At the r²SCAN level, Sn-119 Moessbauer spectrometry of monoclinic AgCuSn4 [#15] shows a mean IS (vs. CaSnO3 or SnO2) of 2.63 mm/s.